DFT results

When an N atom (in Cl3H2NW; bonded to 2 H and W) of the adsorbed product of the step O-WCl4* + NH3 → O-WCl3(NH2)* + HCl (earlier: WCl5 binds at O-H and loses Cl as HCl) on α-cristobalite SiO2(101) with 4.9 single silanols per nm² (coverage 0.61 per nm²) is calculated with r²SCAN+rVV10 (remark: the product may have lower forms), the bond length N-H is 1.01 Å, the bond length N-W is 1.89 Å and the height above the adsorbate-free surface's top heavy atom is 2.6 Å.